{"formula": "Si7C", "sg": "#8", "case": "neutral C_Si center (site 3 of 7), cell size N_atoms = 32", "xc": "DFT-PBEsol", "maximum host-atom displacement [angstrom]": 0.336}
{"formula": "InGa4AlAs6", "sg": "#156", "case": "neutral As_i center, cell size N_atoms = 36", "xc": "DFT-PBEsol", "maximum host-atom displacement [angstrom]": 1.457}
{"formula": "Al2NP", "sg": "#156", "case": "neutral P_i center, 36-atom supercell, -2% in-plane biaxial strain, (0001)-oriented in the ordered crystal's frame", "xc": "DFT-PBEsol", "maximum host-atom displacement [angstrom]": 1.685}
{"formula": "In2GeSiO7", "sg": "#8", "case": "neutral Li_i center, cell size N_atoms = 33", "xc": "DFT-PBEsol", "maximum host-atom displacement [angstrom]": 0.313}